Computed values

When FeLiO₂ (I4̄2d, #122) is calculated with r²SCAN+U, the μ_0M of the weak FM component is 0.6 mT.
When Fe₂O₉Sr₆ (Cmmm, #65) is calculated with r²SCAN+U, the magnetic moment is 0.00 μB/atom.
We ran r²SCAN+rVV10 on H₃₀Si₁₄C₆O₂₅ (P1, #1) and found that its lowest optical phonon frequency ω_opt(Γ) is 12 cm^-1 and its highest phonon frequency at Γ with the non-analytical term correction is 3150 cm^-1.
When Na₂O₆RuV (Fm3̄m, #225) is calculated with r2SCAN, the cell volume per atom is 10.7 Å3/atom.
We ran r2SCAN on FeMn₂MoO₆ (R3, #146) and found that its ρ is 5.51 g cm⁻³, its energy above the convex hull of competing phases is 80 meV per atom, its atomization energy per atom is 5.30 eV per atom and its N(E_F) is 0.32 per eV per atom.
When Ag₄AlEu (P6̄m2, #187) is calculated with r2SCAN, the ΔE_f is -0.19 eV per atom.
We ran r2SCAN on V5Ge3 (I4/mcm) (no spin) and found that its bulk modulus is 190 GPa.
We ran r2SCAN on Au₃Mg₃Pd₄Sn₂ (P3̄m1, #164) and found that its ΔE_f is -0.56 eV per atom.
We ran r2SCAN on Os₂Si₂U (I4/mmm, #139) (no spin) and found that its bulk modulus is 218 GPa.
When CrLiO₄Si (Imma, #74) is calculated with r²SCAN+U, the cell volume per atom is 9.2 Å3/atom.
We ran r2SCAN on CuIrLi₂Zn₂ (P3̄m1, #164) and found that its shear modulus of elasticity is 32 GPa and its Young's modulus is 85 GPa.
We ran HSE06 on K₂O₃Po (Cm, #8) and found that its calculated band gap E_g is 4.16 eV.
We ran r2SCAN on Ca₂O₆ReTc (P2₁/c, #14) and found that its ρ is 6.57 g cm⁻³ and its atomization energy per atom is 5.88 eV per atom.
We ran PBE on Re₂SiTi (Fm3̄m, #225) and found that its ρ is 13.12 g cm⁻³, its energy above the convex hull of competing phases is 254 meV per atom, its atomization energy per atom is 6.67 eV per atom and its N(E_F) is 0.77 per eV per atom.
We ran r2SCAN on GdNi₄Y (F4̄3m, #216) and found that its ρ is 8.80 g cm⁻³, its energy above the convex hull of competing phases is 5 meV per atom, its atomization energy per atom is 4.81 eV per atom and its N(E_F) is 0.36 per eV per atom.
We ran r²SCAN+U on F₁₁Mn₂Tl₇ (Amm2, #38) and found that its energy above the convex hull of competing phases is 40 meV per atom.